Computed values

Compound; Space group; System; Functional; Remark; Result
AuLiI4; P21/c, No. 14; 2D form, 1-layer; PBEsol+D3; -; E_vac − E_CBM 5.21 eV
PbSn4Se5; I4/mmm; (100) surface, 6.3 Å film; r²SCAN+rVV10; -; WF 4.32 eV
rock-salt SnSe; -; -; DFT (LDA); doubtful; "elastic stiffness constant C11 156.7 GPa; elastic stiffness constant C12 14.61 GPa; elastic stiffness constant C44 20.47 GPa"
MoW2Sn6; C222; -; DFT-PBE; -; V/N 19.9 Å3/atom